Calculated properties

| crystal | case | functional | remark | (+1/-1) charge transition level above the VBM of amorphous InGa₃Zn₂O₈ [eV] |
|---|---|---|---|---|
| an O vacancy with added N near the interface of amorphous HfO2 on amorphous InGa3Zn2O8 | 0.1 Å into the amorphous HfO2 from interface 2 | DFT (r2SCAN) | one site in one model; the glass itself may hold the carrier; includes a wider rearrangement of the stack; the same calculation in HSE06 missed its lab check | 1.33 |